DFT results

At the BEEF-vdW level, Pd5InSb in #123 shows a formation energy of -0.46 eV per atom.
According to DFT (PBEsol), Ti5Pb in #65 ((001)-plane biaxial strain: +0.5%) has a density of states within about 0.2 eV of the Fermi level of 1.253 states/eV per atom, an energy relative to the unstrained cell of 0.182 meV/atom and a mean in-plane stress, positive in tension of 0.532 GPa.
At the SOGGA level, Zr4N4AtI3 in Amm2 (remark: doubtful: it includes the strain energy of another functional's geometry) shows an energy relative to the Fmm2 order of 0.473 meV/atom.
At the MS-PBEl level, Y2Cu4As5 in #139 (uniaxial [110] strain of +0.8%) shows a density of states within about 0.4 eV of the Fermi level of 0.296 states/eV per atom.
At the WC level, ZrIrCuAl in #131 shows a calculated band gap of 0.00 eV.
At the sX-LDA level, BeZn2SSe2 in #44 shows a calculated smallest direct gap of 3.013 eV.
At the PBEsol+DMFT level, Co7Al in #225 ((001)-plane biaxial strain: +2.25%) shows a calculated band gap of 0.00 eV.
At the G0W0+BSE level, ZrPtS3Se in Pm shows a median energy of the optical transitions of 4.288 eV.
According to DFT (r2SCAN), marshite (copper(I) iodide) has a calculated smallest direct gap of 1.678 eV. In the lab, CuI (F-43m) shows a band gap of 2.95 eV (298 K).
According to PET-OMAD-S+D3(BJ) (machine-learned potential), ZnAs2Te in #160 has a volume of 23.5 Å³ per atom.
According to DFT (PBEsol), SrAu2GeO4 in #23 (uniaxial [010] strain of -3%) has an energy relative to the unstrained cell of 4.936 meV/atom and a uniaxial stress, positive in tension of -3.191 GPa.
At the hybrid DFT (HSE06) level, Cd4GeSiO8 in P2/m shows a mean distance from the Ge site to its 6 nearest neighbours of 1.926 Å.
At the HSE06+D3 level, HfSnS4 in #12 ((100)-plane biaxial strain: +1.5%) shows a lattice constant a of 13.56 Å, a lattice constant b of 3.676 Å, a lattice constant c of 6.446 Å, a density of 4.946 g/cm³, a mean distance to the nearest neighbour of 2.546 Å and a shortest distance from Sn to its first shell of neighbours of 2.551 Å.
At the HSE12 level, Fe2Pt5Zn in #139 (ferromagnetic (110) planes stacked antiferromagnetically) (remark: doubtful: it includes the strain energy of another functional's geometry) shows an energy relative to the ferromagnetic start of 100.5 meV per Fe atom.
At the PET-MAD-S 1.6 (machine-learned potential) level, Ir3PtCu2Al10 in Amm2 shows a lowest optical phonon at the zone centre (negative if imaginary) of -42.47 cm⁻¹.
At the PET-OMat-S (machine-learned potential) level, ordered KAlS1.5Te0.5 in #5 shows a formation energy of -1.14 eV per atom.